Simulation summary

## LaCoSn6 (space group P4/mmm)
DFT-HSE06 results
minimum optical phonon frequency ω_min at the Γ point (imaginary modes negative): -46.28 cm^-1

## MgTi2B6 (space group P6/mmm)
RPA@r2SCAN results
E_f: -0.71 eV atom⁻¹

## InAl4NSb4 (space group I-4), external pressure of 1 GPa
DFT-HSE06 results
volume per atom: 24.2 Å^3/atom

## Ag3POTe3 (space group Cm)
MACE-MPA-0 (machine-learned potential) results
B0: 26 GPa

## Na6H4ClF (space group C2/m)
GW (G0W0@r2SCAN) results
calculated band gap Eg: 6.59 eV

## Rb3ReH6 (space group Fm-3m)
DFT-r2SCAN results
total magnetic moment per atom: 0.20 μ_B/atom

## A15 Ti3Ir, -1% strain applied along the [001] axis
DFT-r2SCAN results
electronic density of states near the Fermi level (within about 0.2 eV): 1.240 states/eV per atom
strain energy per atom: 0.015 meV per atom
applied uniaxial stress (σ > 0 for tension): -0.168 GPa

## BaBi2O4 (space group Fd-3m)
DFT-HSE06 results
calculated band gap Eg: 2.30 eV

## ordered MgMnS1.5Se0.5 (space group Cm)
TASK results
maximum spin magnetic moment on a single atom: 4.506 Bohr magnetons

## barium chromate(V) (space group R-3m), under biaxial strain of +2.25% in the (10-10) plane
MS-PBEl results
remark: doubtful: the cells may differ in a second way, such as a distortion that only some of them made, so their differences needn't come from the stated change
maximum spin magnetic moment on a single atom: 0.896 Bohr magnetons

## Sr2Bi2O7 (space group C2/m), lattice parameters set to Sr2V2O7 values
DFT-HSE06 results
calculated Eg^dir: 2.501 eV
direction-averaged hole mass mh (harmonic mean): 0.851 m_0

## carbon diselenide (space group Cmce)
HSE06+D3 results
remark: without LO-TO splitting
top zone-centre optical mode: 1336 cm^-1

## Sn2GeS6 (space group R-3), external pressure of 4 GPa
r2SCAN+rVV10 results
electron effective mass m*: 0.34 m_0

## ordered Cd0.8Zn0.2S (space group I-4m2), under biaxial strain of -2.4% in the (001) plane
rSCAN results
50th-percentile optical transition energy: 6.316 eV

## Ta6C (space group P-31m)
MACE-MPA-0 (machine-learned potential) results
remark: without LO-TO splitting
top zone-centre optical mode: 569 cm^-1

## Fe2Ru9Au (space group P4/mmm)
SCAN results
remark: doubtful
total magnetic moment per atom: 0.07 μ_B/atom

## MgGaAlS3Se (space group Cc)
SOGGA results
direction-averaged hole mass mh (harmonic mean): 0.883 m_0
energy difference ΔE with respect to the P1 ordered configuration: 39.94 meV per atom

## CaZrSO6 (space group P312)
DFT-r2SCAN results
VRH shear modulus G: 55.04 GPa
Young's modulus (Voigt–Reuss–Hill average): 143.1 GPa
C11: 281.5 GPa
C12: 152.8 GPa
C13: 52.32 GPa

## C8H8BrNSe2 (space group P21)
r2SCAN+D3(BJ) results
unit-cell edge length a: 4.002 angstrom
unit cell dimension b: 9.776 angstrom
lattice parameter c: 12.99 angstrom
crystal density: 2.327 g/cc
mean NN distance: 1.252 angstrom
β angle of the conventional unit cell: 91.79 deg

## Sc2ZnSb4 (space group P-4m2), under biaxial strain of +1.6% in the (001) plane
vdW-DF2 results
remark: doubtful: the k-mesh, or the interpolation on it, may be too coarse
electronic density of states near the Fermi level (within about 0.2 eV): 0.415 states/eV per atom

## Hf6PtSn (space group P-3)
r2SCAN-L results
remark: doubtful: it includes the strain energy of another functional's geometry
E_f: -0.37 eV atom⁻¹

## NaP3O8 (space group C2/m), -3% uniaxial strain along [001]
DFT-HSE06 results
longest P bond length in the first coordination shell: 1.696 angstrom

## gamma-molybdenum monocarbide (space group P-6m2), +1.5% (0001) biaxial strain, out-of-plane dimension fixed
mBEEF results
electronic density of states near the Fermi level (within about 0.2 eV): 0.207 states/eV per atom
mean magnitude of the group velocity on the Fermi surface: 5.749 10⁵ m/s
strain energy per atom: 11.65 meV per atom
mean in-plane stress σ∥ (positive = tensile): 12.03 GPa

## Fe2Ni5Pd5 (space group Pmm2), ordered, space group Pmm2, 38% unlike pairs
DFT-r2SCAN results
crystal density: 10.18 g/cc
mean NN distance: 2.542 angstrom
unit-cell edge length a: 3.707 angstrom
unit cell dimension b: 3.771 angstrom
lattice parameter c: 10.93 angstrom

## InSnCrCl6 (space group P3)
r2SCAN+rVV10 results
minimum optical phonon frequency ω_min at the Γ point (imaginary modes negative): 18.27 cm^-1

## CoPt5 (space group Amm2)
DFT-PBEsol results
total magnetic moment per atom: 0.61 μ_B/atom

## CdGeTe (space group P3m1)
rVV10 results
remark: without LO-TO splitting
top zone-centre optical mode: 133 cm^-1

## CaAuGa6 (space group P4/mmm)
MACE-MPA-0 (machine-learned potential) results
VRH shear modulus G: 18.32 GPa
Young's modulus (Voigt–Reuss–Hill average): 49.36 GPa
C11: 70.90 GPa
C12: 36.19 GPa
C13: 48.66 GPa
C33: 81.49 GPa

## AlSbSe (space group P2_1/m), lattice parameters set to AlAsSe values
RS-DDH results
calculated band gap Eg: 1.15 eV

## Na2CdSiSeS3 (space group P2)
DFT-r2SCAN results
calculated band gap Eg: 2.79 eV

## Ca3Au2AgTl3 (space group P-62m), under biaxial strain of -1.5% in the (0001) plane
DFT-PBEsol results
volume per atom: 23.5 Å^3/atom

## Ta12FeOs3 (space group I4/mmm)
MACE-MPA-0 (machine-learned potential) results
C44: 94.95 GPa
polycrystalline Poisson's ratio ν (Hill average): 0.358
aggregate compressional wave velocity VP: 4.910 km/s
polycrystalline transverse sound velocity: 2.309 km/s
ΘD (elastic): 300.8 K